CuPdTi2 in #6 by DFT (PBEsol) -> formation energy per atom -0.32 eV atom⁻¹